Calculated properties

We ran AM05 on Sn2Pb2S3Se (Cm) (remark: doubtful: the cell and its end members may not have kept one structure) and found that its ΔH_mix relative to Pb₄S₃Se (C2/m) and Sn₄S₃Se (C2/m) is 4.205 meV/atom. When Zn₃S₂Te (I-4m2) (+2.4% isotropic strain within the (001) plane) is calculated with HSE06, the average volume per atom is 23 A^3/atom. When beta-Sn is calculated with LDA, the lowest Γ-point phonon frequency excluding acoustic modes (imaginary reported as negative) is 45.66 1/cm. When SnSiO₄ (I-4) is calculated with r2SCAN+D3(BJ), the calculated energy band gap is 4.0 eV. We ran r2SCAN on Sr4ZnIn (P4/mmm) and found that its average volume per atom is 39 A^3/atom. When HfAu (P4/nmm) is calculated with HSE06, the average volume per atom is 19 A^3/atom. When YMn₂Ga₂C (P4/mmm) (uniaxially strained by -2% along [100]) is calculated with PBEsol+DMFT, the largest long-lived d-shell local moment in the paramagnetic state is 1.419 μB, the largest instantaneous d-shell magnetic moment is 2.368 μB and the quasiparticle mass enhancement factor m*/mb is 2.743. When AuPd₂ (I4/mmm) is calculated with BEEF-vdW, the average DOS within approximately ±0.2 eV of the Fermi level is 1.427 states/eV per atom and the Fermi velocity averaged over the Fermi surface is 2.688 10⁵ m/s. When NbV₃C₄ (Pm-3m) is calculated with HSE06, the K0 is 335 GPa. We ran vdW-DF-cx on ZrCuPdAu (Pmmm) and found that its enthalpy of formation is -0.3 eV/atom. We ran r2SCAN on CsY₂TlSe₄ (P-6m2) (uniaxially strained by -0.5% along [0001]) and found that its energy relative to the unstrained structure is 0.154 meV/atom and its tension-positive uniaxial stress is -0.319 GPa. We ran r2SCAN on Ca₆SnSe₂S₆ (Fm-3m) and found that its average volume per atom is 25 A^3/atom. When SnGe4C (I-4m2) (at 2 GPa) is calculated with HSE06, the lowest Γ-point phonon frequency excluding acoustic modes (imaginary reported as negative) is 55.89 1/cm. We ran r2SCAN on CuPt₄ (I4/m) and found that its average volume per atom is 15 A^3/atom. We ran RS-DDH on K₂Pt₃Se₄ (Fmmm) and found that its calculated energy band gap is 1.9 eV. We ran r2SCAN on GaAl3N4 (Amm2) (-1% biaxial strain in the (001) plane) and found that its average volume per atom is 11 A^3/atom.